Computed values

alpha-cristobalite SiO$_2$ (101) surface carrying 4.9 × 10¹⁴ single silanols/cm², band of the antisymmetric Si-C stretch of CH3 bonded to Si (mixed with the skeletal bend at Si bonded to two C, Cl and O; rock of CH3 bonded to Si; one mode per cell) at the reacting site after the step O-H* + SiMe3Cl → O-SiMe2Cl* + CH4, 1.6 nm² cell | DFT-PBEsol (remark: not checked against measurements; the product may have lower forms; rough, from few k-points) | IR intensity per cell summed over both in-plane directions 69 km/mol